Simulation summary

orthorhombic CaFeOSe (space group No. 36); r2SCAN and HSE06; strongest IR peak position 560 1/cm; integrated molar absorption coefficient of the strongest IR band 471 km/mol; infrared intensity sum 1803 km/mol; highest polar longitudinal optical phonon frequency 626 1/cm
tetragonal Ni8Ge (space group No. 139); r2SCAN; percent a-axis strain at 1% volumetric strain 0.35; percent c-axis strain at 1% volumetric strain 0.31
Sr2Mn2SnO8 (space group C2/m), at 300 K; r2SCAN+U; cubic anharmonic force as a percentage of the harmonic force at classical thermal displacements 14; 4ph percentage of the scattering rate of heat-carrying modes 3; tunnelling contribution as a percentage of thermal conductivity 2
monoclinic Sr2VN3 (space group No. 15), electrons; r2SCAN + spin-orbit coupling; Seebeck coefficient S at T = 600 K and doping concentration 1e+18 cm⁻³ -620 uV/K; Seebeck coefficient S at T = 600 K and doping concentration 1e+19 cm⁻³ -422 uV/K; Seebeck coefficient S at T = 600 K and doping concentration 1e+20 cm⁻³ -232 uV/K; Seebeck coefficient S at T = 600 K and doping concentration 1e+21 cm⁻³ -80 uV/K
cubic BaSrAuP (space group No. 216), at a temperature of 300 K; r2SCAN+rVV10; phonon thermal conductivity 1.2 W m⁻¹ K⁻¹; isotopically pure κph 1.2 W m⁻¹ K⁻¹; κ_lat (grain size 100 nm) 0.96 W m⁻¹ K⁻¹; lattice heat diffusivity 0.80 mm²/s; heat capacity at constant volume (Cv) 1.44 MJ/(m³ K); Cv-weighted anharmonic phonon linewidth as % of frequency 3.9
double perovskite Sr2YTaO6, holes; HSE06 + spin-orbit coupling (remark: The holes are so heavy that they may hop rather than move in bands, which the calculation assumes); Seebeck coefficient S at T = 300 K and doping concentration 1e+18 cm⁻³ 809 uV/K; Seebeck coefficient S at T = 300 K and doping concentration 1e+19 cm⁻³ 611 uV/K; Seebeck coefficient S at T = 300 K and doping concentration 1e+20 cm⁻³ 412 uV/K; Seebeck coefficient S at T = 300 K and doping concentration 1e+21 cm⁻³ 213 uV/K
SrNb2O4 (space group Pbcm), at 300 K; r2SCAN; phonon thermal conductivity 21 W m⁻¹ K⁻¹; isotopically pure κph 21 W m⁻¹ K⁻¹; κ_lat (grain size 100 nm) 14 W m⁻¹ K⁻¹; lattice heat diffusivity 8.9 mm²/s; heat capacity at constant volume (Cv) 2.36 MJ/(m³ K); Cv-weighted anharmonic phonon linewidth as % of frequency 0.48
breyite (CaSiO3) (space group P-1); r2SCAN; hole effective mass in the Fröhlich model 4.9 m0; electron Fröhlich mass 0.50 m0
cubic VW2Mo (space group No. 216); PBEsol + spin-orbit coupling; resistivity ρ at 300 K 4.7 μΩ·cm
monoclinic AgCO2 (space group No. 14); r2SCAN; highest polar longitudinal optical phonon frequency 1665 1/cm
rhombohedral AgAuF6 (space group No. 148); HSE06 + spin-orbit coupling; Seebeck coefficient at zero doping and T = 900 K 189 uV/K
CsCl-type PdIn; r2SCAN; dν/dP of the highest-wavenumber mode 3.2 cm-1/GPa; mode Grüneisen parameter γ of the highest optical phonon 3.10; γ_min for phonon modes with ω ≥ 50 cm-1 3.1; incompressibility 133 GPa